Simulation summary

| compound | space group | case | method | calculated band gap [eV] |
|---|---|---|---|---|
| AgGaSTe | I212121 | - | evGW0@r2SCAN | 1.63 |
| Ag2SnSe2Te | Cmc21 | - | HISS+SOC | 0.95 |
| TiAg₅ intermetallic | P4/mmm | lattice fixed to that of HfAg₅ | HSE06 | 0.00 |
| scandium aluminum tantalum oxide ScAlTa₂O₈ | P2/m | - | r²SCAN | 2.80 |
| MgCd2HgSSe3 | Pm | - | HSE06 | 1.44 |
| Pb2CdI6 | P-31m | - | DD-RSH-CAM | 3.69 |
| Se₃TeWZr | P3m1 | at 4 GPa | HSE06 | 0.00 |
| AgSeO3 | P21/m | +4.5% biaxial strain in the (001) plane | r2SCAN+D4 | 0.88 |
| K₂AuBi intermetallic | Cmcm | - | PBEsol | 0.90 |
| zinc-blende lanthanum mononitride | - | - | HSE06 | 2.18 |
| TiAg intermetallic | P4/mmm | - | LDA (VWN) | 0.00 |
| Cd₃HgSTe₃ | Pm | at 6 GPa | TASK | 1.40 |